DFT results

We ran r²SCAN+rVV10 on polar orthorhombic (Pca21) ZrO2 with Ce on 12.5% of the cation sites (clamped to the polar phase's (001) plane at -2% biaxial strain, in its own lowest orientation, one quasi-random Zr28Ce4O64 cell) and found that its mean Bader charge on Ce atoms is 2.41 e, its mean Bader charge on Zr atoms is 2.69 e and its mean Bader charge on O atoms is -1.33 e.
We ran r²SCAN+rVV10 on Ce-substituted Pbca HfO₂ (antipolar orthorhombic), Ce/(all cations) = 12.5% (film constrained in plane to the (111) net of the polar phase, biaxially strained by 0%, own lowest-energy orientation, alloy modeled by one Hf₂₈Ce₄O₆₄ SQS) and found that its mean Bader charge on Ce atoms is 2.41 e, its mean Bader charge on Hf atoms is 2.73 e and its mean Bader charge on O atoms is -1.35 e.